Computed values

## gaseous ZnMe2(NH3), name: amminedimethylzinc
binary-encounter-Bethe (BEB) theory on G0W0 levels//ωB97X-D3(BJ) results
remark: not checked against measurements
total electron-impact ionization cross section at 10 eV: 0.248 Å²
total electron-impact ionization cross section at 12 eV: 0.795 Å²
total electron-impact ionization cross section at 15 eV: 2.24 Å²
total electron-impact ionization cross section at 20 eV: 4.99 Å²
total electron-impact ionization cross section at 30 eV: 9.09 Å²
total electron-impact ionization cross section at 50 eV: 12.5 Å²

## gaseous TaHF2, name: difluorohydridotantalum
binary-encounter-Bethe (BEB) theory on G0W0 levels//ωB97X-D3(BJ) results
remark: not checked against measurements; a ground state's spin is unsure
total electron-impact ionization cross section at 10 eV: 0.301 Å²
total electron-impact ionization cross section at 12 eV: 0.694 Å²
total electron-impact ionization cross section at 15 eV: 1.49 Å²
total electron-impact ionization cross section at 20 eV: 3.08 Å²
total electron-impact ionization cross section at 30 eV: 5.31 Å²
total electron-impact ionization cross section at 50 eV: 7.13 Å²